CaZr₂Co₂ [I4/mmm] was studied in r2SCAN+rVV10, where its formation energy per atom equals 0.05 eV/atom.
stannite Cu₂CoSiS₄ was studied in rMS-RPBEl (remark: not the ground state; doubtful: it includes the strain energy of another functional's geometry), where its formation energy per atom equals -0.34 eV/atom.